Simulation summary

aktashite (Hg3Cu6As4S12), +1.5% [0001] uniaxial strain; LDA (VWN) (remark: doubtful: the gap is so narrow that the bands may be crossed or inverted); calculated smallest direct gap: 0.122 eV
NbTaO5 (P2/m), (001)-plane biaxial strain: -1.2%; HSE06@PBE; calculated smallest direct gap: 4.702 eV
Mo2S3Te, sheet; HSE06; calculated smallest direct gap: 1.929 eV
zinc-blende AlAs (F-43m), on the lattice of GaAs; HSE06; calculated smallest direct gap: 2.957 eV [measured: unstrained AlAs (F-43m): smallest direct gap = 3.13 eV (Gamma-Gamma)]
CuPt-ordered In0.5Ga0.5P (R3m), (0001)-plane biaxial strain: -1.5%; HSE06@PBE; calculated smallest direct gap: 1.563 eV [measured: unstrained In0.5Ga0.5P (CuPt-ordered, R3m): band gap = 1.85 eV (298 K, ordered alloy, smallest gap observed)]
β-Mg3As2 (P-3m1); vdW-DF-C09; calculated smallest direct gap: 0.924 eV [measured: Mg3As2 (cubic, Ia-3): band gap = 2.6 eV]
ordered MgS0.5Se0.5 (P-4m2), +1.6% [001] uniaxial strain; r2SCAN+D3(BJ); calculated smallest direct gap: 3.496 eV
ZnCdMg6O8 (C2/m), +2.25% [100] uniaxial strain; PBE0@PBE; calculated smallest direct gap: 4.719 eV
Ti2CaSrO6 (I-42m), +1% strain along [110], no Poisson relaxation; PBE; calculated smallest direct gap: 2.136 eV
c-HfO2; PBE; calculated smallest direct gap: 3.798 eV [measured: HfO2 (phase not stated): smallest direct gap = 5.9 eV]
ordered AlAs0.75Sb0.25 (P3m1); GW (G0W0@PBE); calculated smallest direct gap: 1.403 eV
Mo3WS3Te5 (Cm), +2.4% [010]/[001] shear strain; optB88-vdW; calculated smallest direct gap: 0.710 eV